crystal & space group & system & theory & total energy per atom referenced to zero strain [meV/atom] & mean in-plane stress σ$_∥$ (positive = tensile) [GPa] \\
\hline
La$_2$Co$_3$Cu$_3$ & Pmmm, #47 & biaxially strained by +2.4% in the (001) plane, cell otherwise fixed & PET-OMat-S (machine-learned potential) & 10.76 & 4.198 \\